Task: estimate the transition-state theory on r2SCAN+rVV10 result for the etch step (*Si)GeH(OH)2 → *SiH + Ge(OH)2(g) (Ge(OH)2 leaving) on Si(111), with one H on each top Si atom (1.15 nm² cell) (remark: this method missed its lab check on barriers).
Answer: log10[k(25 °C)/s⁻¹] for crossing the barrier -15.5, log10[k(250 °C)/s⁻¹] for crossing the barrier -3.3 and log10[k(600 °C)/s⁻¹] for crossing the barrier 3.2

Task: estimate the transition-state theory on r2SCAN+rVV10 result for the reaction In-O-H* + HfCl4 → In-O-HfCl3* + HCl (next cycle's ligand exchange; following O-H* + InMe3 → O-InMe2* + CH4 and then O-InMe2* + H2O → O-InMe(OH)* + CH4 and then O-InMe(OH)* + H2O → O-In(OH)2* + CH4; the grafted In is bonded to one O and one OH of the surface) on α-cristobalite SiO2(101) with 4.9 single silanols per nm² (1.63 nm² cell) (remark: this method missed its lab check on barriers; the products lie above the transition state).
Answer: log10[k(100 °C)/s⁻¹], starting from the adsorbed state -2.8, log10[k(200 °C)/s⁻¹], starting from the adsorbed state 0.7, log10[k(300 °C)/s⁻¹], starting from the adsorbed state 3.0 and log10[k(400 °C)/s⁻¹], starting from the adsorbed state 4.6